{"compound": "gallium nitride", "system": "lithium–fluorine defect pair (Li_Ga–F_N), charge +1, spin 1/2, about Cs symmetry, nucleus: Li with 3 N at 1.92 to 2.37 Å and 1 F at 2.07 Å, part of the defect, 2.37 Å from the atom with the most spin", "method": "r2SCAN on HSE06 geometries", "⁷Li Fermi contact coupling A_iso [MHz]": -8.64, "⁷Li dipolar hyperfine coupling T (A∥ = a_iso + 2T) [MHz]": 2.37, "nuclear quadrupole coupling constant of lithium-7 [MHz]": 0.40, "spin-up minus spin-down electron count in the atom's Voronoi cell [electrons]": 0.021}
{"compound": "β-Ga2O3", "space_group": "C2/m", "system": "Li on Ga's site next to Ti on Ga's site, charge +2, spin 3/2, on the Ga site with 4 O at a mean 1.84 Å and the Ga site with 6 O at a mean 2.00 Å, about Cs symmetry, nucleus: Li with 4 O at 1.84 to 1.93 Å, part of the defect, 1.93 Å from the atom with the most spin", "method": "r2SCAN on HSE06 geometries", "remark": "the ground state is unsure", "⁷Li Fermi contact coupling A_iso [MHz]": -3.17, "⁷Li dipolar hyperfine coupling T (A∥ = a_iso + 2T) [MHz]": -0.70, "nuclear quadrupole coupling constant of lithium-7 [MHz]": 0.07, "spin-up minus spin-down electron count in the atom's Voronoi cell [electrons]": -0.010}